Computed values

Task: estimate the rVV10 result for NbV (space group Pm-3m, #221).
Answer: average DOS within approximately ±0.2 eV of the Fermi level 1.878 states/eV per atom and mean Fermi velocity ⟨vF⟩ 4.004 10⁵ m/s

Experiment gives unstrained CsCdCl3 (P63/mmc) a density of 3.96 g/cm³ (single crystal, measured density).
Task: estimate the GGA-PBE result for cubic CsCdCl3 (space group Pm-3m, #221) (-1.5% (001) biaxial strain).
Answer: calculated density 3.942 g cm⁻³, average nearest-neighbor distance 2.854 angstrom, shortest Cl–X distance (X in the first shell) 2.622 angstrom, longest Cl–X distance (X = first-shell neighbor) 2.693 angstrom and εzz (z normal to the (001) plane) 1.137 %